First-principles data

1. Pd3Te2(110) slab (Cmcm), thickness t = 7.4 Å: hybrid DFT (HSE06) density of states within about 0.2 eV of the Fermi level 0.302 states/eV per atom
2. AgPtZrMg (F-43m): r2SCAN+SOC density of states within about 0.2 eV of the Fermi level 0.633 states/eV per atom, mean Fermi velocity 4.167 10⁵ m/s
3. RuMn4Nb5(110) slab (P4/mmm), thickness t = 8.6 Å: DFT (PBEsol) (remark: doubtful) density of states within about 0.2 eV of the Fermi level 0.915 states/eV per atom
4. Al2Ni2Y (I4/mmm): hybrid DFT (HSE06) density of states within about 0.2 eV of the Fermi level 0.508 states/eV per atom
5. MnMoV2(110) slab (F-43m), thickness t = 4.2 Å: DFT (PBEsol) density of states within about 0.2 eV of the Fermi level 1.193 states/eV per atom
6. Zr3SiO(100) slab (Cmcm), thickness t = 3.5 Å: HSE12s density of states within about 0.2 eV of the Fermi level 0.394 states/eV per atom
7. Zr2HfC3, (10-10)-cut slab, around 11 Å thick, {211} surface in the parent cubic setting, substitutional B on the outermost C sites: DFT (r2SCAN) density of states within about 0.2 eV of the Fermi level 0.235 states/eV per atom
8. Ti4MoBi (C2/m), (100) surface, 14.3 Å film: r2SCAN+SOC density of states within about 0.2 eV of the Fermi level 0.975 states/eV per atom
9. Ti2Se3(010) slab (P21/m), thickness t = 5.3 Å: DFT-LDA density of states within about 0.2 eV of the Fermi level 0.608 states/eV per atom
10. Al3Mn4, (001)-cut slab, around 10 Å thick, {100} surface in the parent cubic setting, substitutional In on the outermost Al sites: TASK density of states within about 0.2 eV of the Fermi level 0.545 states/eV per atom, spin polarisation near the Fermi level -26.59 %, largest spin moment on one atom 3.427 μB
11. Ca2Pt2Cd (Immm), (010) surface, 11.6 Å film: DFT (r2SCAN) density of states within about 0.2 eV of the Fermi level 0.346 states/eV per atom
12. Co5Ir2 (R-3m): DFT (r2SCAN) density of states within about 0.2 eV of the Fermi level 0.950 states/eV per atom, spin polarisation near the Fermi level -61.18 %, largest spin moment on one atom 1.977 μB
13. Pt2TaMg(110) slab (P4/mmm), thickness t = 10.1 Å: r2SCAN+SOC (remark: doubtful) density of states within about 0.2 eV of the Fermi level 0.565 states/eV per atom
14. ReMo4S9Te (Cm), free-standing 2D crystal, 1-layer-thick film: DFT-LDA density of states within about 0.2 eV of the Fermi level 0.446 states/eV per atom, largest spin moment on one atom 0.000 μB
15. SnCuBa(010) slab (C2/m), thickness t = 8.7 Å: DFT (r2SCAN) density of states within about 0.2 eV of the Fermi level 0.412 states/eV per atom
16. GaZnPdRh, (110)-cut slab, ca. 8 Å thick, outermost gallium exchanged for tin: DFT-LDA density of states within about 0.2 eV of the Fermi level 0.302 states/eV per atom
17. Cu2HfSc3(110) slab (P4/mmm), thickness t = 4.5 Å: DFT (PBEsol) density of states within about 0.2 eV of the Fermi level 1.177 states/eV per atom
18. MgCa4(001) slab (P-421c), thickness t = 11.5 Å: DFT (PBEsol) density of states within about 0.2 eV of the Fermi level 1.307 states/eV per atom
19. Sc3GaO (Cmcm): HISS density of states within about 0.2 eV of the Fermi level 0.485 states/eV per atom
20. Pt3Ba2, (110)-cut slab, ca. 7 Å thick, outermost platinum exchanged for palladium: DFT (PBEsol) density of states within about 0.2 eV of the Fermi level 0.465 states/eV per atom
21. MnTlCs2Cl6(110) slab (Fm-3m), thickness t = 11.2 Å: hybrid DFT (HSE06) density of states within about 0.2 eV of the Fermi level 0.101 states/eV per atom, spin polarisation near the Fermi level 100 %, largest spin moment on one atom 4.402 μB
22. Cu3Pt4(100) slab (I4/mmm), thickness t = 5.4 Å: r2SCAN+SOC density of states within about 0.2 eV of the Fermi level 0.893 states/eV per atom
23. Ni2PtSc3 (P4/mmm): hybrid DFT (HSE06) density of states within about 0.2 eV of the Fermi level 0.505 states/eV per atom
24. In2Cu2AgNi(11-20) slab (P3m1), thickness t = 8.8 Å: HISS density of states within about 0.2 eV of the Fermi level 0.331 states/eV per atom
25. CoTeBr (Pmmn), free-standing 2D crystal, 2 layers thick: DFT (r2SCAN) density of states within about 0.2 eV of the Fermi level 0.296 states/eV per atom, spin polarisation near the Fermi level 7.15 %, largest spin moment on one atom 0.357 μB
26. ScHfZn2 (Fm-3m), (110) surface, 4.6 Å film: hybrid DFT (HSE06) density of states within about 0.2 eV of the Fermi level 0.644 states/eV per atom
27. Pt2CoCr (I4/mmm): PBEsol+SOC (remark: not the ground state) density of states within about 0.2 eV of the Fermi level 1.229 states/eV per atom, largest spin moment on one atom 1.836 μB, largest orbital moment on one atom, in size 0.078 μB
28. Fe2C(010) slab (Pbcm), thickness t = 4.9 Å: DFT (PBEsol) density of states within about 0.2 eV of the Fermi level 0.874 states/eV per atom, spin polarisation near the Fermi level -22.80 %, largest spin moment on one atom 2.271 μB
29. Nb3As2P(010) slab (Imm2), thickness t = 15.2 Å: vdW-DF-cx density of states within about 0.2 eV of the Fermi level 0.475 states/eV per atom
30. RhSrBaO3(100) slab (C2/m), thickness t = 13.0 Å: r2SCAN+D3(BJ) density of states within about 0.2 eV of the Fermi level 0.357 states/eV per atom
31. EuGe2-type BaSi2: OFR2 density of states within about 0.2 eV of the Fermi level 0.299 states/eV per atom, mean Fermi velocity 5.412 10⁵ m/s
32. Rh2Ge(100) slab (Pnma), thickness t = 5.4 Å: r2SCAN+SOC density of states within about 0.2 eV of the Fermi level 0.792 states/eV per atom